Task: estimate the GGA-PBE result for InGaPAs(010) (space group Pm) (18.3-Å-thick slab).
Answer: electron affinity 3.90 eV

Task: estimate the GGA-PBE result for a two-dimensional structure of In₃Se₂S (remark: doubtful).
Answer: electron affinity 4.52 eV

Q: What does HSE06@PBE give for a sheet of PbBr2 (space group Pnma) (3 layers)?
A: The electron affinity is 4.02 eV.

Q: What does HSE06@PBE give for a two-dimensional structure of BiSb₃TeSe₅?
A: The electron affinity is 4.62 eV.

Task: estimate the optB88-vdW result for a two-dimensional structure of rhombohedral WS₂ (1-layer slab).
Answer: electron affinity 4.00 eV

Q: What does GGA-PBEsol give for In₃NP₂(11-20) (space group P3m1) (3.9-Å-thick slab)?
A: The electron affinity is 3.85 eV.

Q: What does GGA-PBEsol give for a neutral vacancy on the Se sublattice in a sheet of WSeTe (supercell of 36 atoms)?
A: The electron affinity is 3.79 eV.

Task: estimate the HSE06@PBE result for PbSb2O6-type SrSb₂O₆(10-11) (space group P-31m) (14.0-Å-thick slab).
Answer: electron affinity 4.24 eV

Q: What does GGA-PBEsol give for Sn₂CGe(11-20) (space group R3m) (7.8-Å-thick slab)?
A: The electron affinity is 4.14 eV.

Q: What does r²SCAN give for a two-dimensional structure of GeS?
A: The electron affinity is 3.24 eV.

Q: What does PBEsol+D3(BJ) give for a two-dimensional structure of CdCl₂ (space group R-3m) (1-layer slab)?
A: The electron affinity is 4.13 eV.

Task: estimate the HSE06@PBE result for InCl(001) (space group Cmcm) (11.2-Å-thick slab).
Answer: electron affinity 3.11 eV

Task: estimate the LDA result for InAl₂BP₄(11-20) (space group P3m1) (5.6-Å-thick slab).
Answer: electron affinity 4.91 eV

Q: What does GGA-PBE give for a two-dimensional structure of Sn₃SiS₈?
A: The electron affinity is 5.40 eV.

Task: estimate the GGA-PBEsol result for MgZn₂O₃(110) (space group Cmc2₁) (9.7-Å-thick slab).
Answer: electron affinity 3.96 eV

Task: estimate the PBEsol+D3(BJ) result for Ga₃NAs₂(11-20) (space group P3m1) (3.7-Å-thick slab).
Answer: electron affinity 3.47 eV

Task: estimate the LDA result for a two-dimensional structure of Bi₂Te₃ (space group R-3m) (2 layers thick).
Answer: electron affinity 4.71 eV
When Bi2Te3 (R-3m) is measured, the electron affinity is 5.2 eV.

Q: What does HSE06@PBE give for the (001) surface of Na4SnS4 (space group P-421c) (13.9 Å film)?
A: The electron affinity is 3.55 eV.

Q: What does HSEsol give for CdPbSeTe(11-20) (space group P3m1) (11.6-Å-thick slab)?
A: The electron affinity is 3.56 eV.

Q: What does GGA-PBE give for a sheet of WSSe (space group R3m) (2 layers) (remark: doubtful)?
A: The electron affinity is 3.22 eV.

Task: estimate the GGA-PBEsol result for GeSiO₄(110) (space group I4₁md) (4.3-Å-thick slab).
Answer: electron affinity 5.47 eV

Q: What does r²SCAN give for B₂NP(11-20) (space group R3m) (8.7-Å-thick slab)?
A: The electron affinity is 4.45 eV.

Task: estimate the r2SCAN+D3(BJ) result for a (11-20) film of HgCdSe2 (about 9 Å thick).
Answer: electron affinity 4.58 eV

Q: What does WC give for MgSiO₃(100) (space group C2/m) (10.3-Å-thick slab)?
A: The electron affinity is 3.43 eV.

Task: estimate the r²SCAN result for a two-dimensional structure of ZrSnS₄ (space group P2/m) (3 layers thick).
Answer: electron affinity 6.42 eV

Q: What does GGA-PBE give for the (110) surface of ScAlN2 (space group P4/mmm) (6.4 Å film)?
A: The electron affinity is 2.45 eV.

Q: What does GGA-PBE give for the (110) surface of zinc-blende SiGe (space group F-43m) (3.9 Å film, hydrogen-capped)?
A: The electron affinity is 2.88 eV.

Task: estimate the PBE+rVV10L result for a two-dimensional structure of α-SnO (space group P4/nmm) (1-layer slab).
Answer: electron affinity 2.45 eV
In experiments on SnO (P4/nmm), the electron affinity is 3.8 eV (printed film about 4 nm thick, UPS).

Task: estimate the HSE result for wurtzite CdSe(10-10) (15.2-Å-thick slab).
Answer: electron affinity 4.33 eV
Measurements on CdSe (wurtzite, P63mc) find an electron affinity of 4.95 eV (300 K).

Q: What does GGA-PBEsol give for Ga₄AlN₅(100) (space group I-4) (7.1-Å-thick slab)?
A: The electron affinity is 5.69 eV.

Q: What does HSE06@PBE give for the (0001) face of lonsdaleite (C) (H-capped slab of thickness 6.2 Å)?
A: The electron affinity is 0.76 eV.

Q: What does HSE06@PBE give for α-CdSO₄(100) (13.0-Å-thick slab)?
A: The electron affinity is 4.12 eV.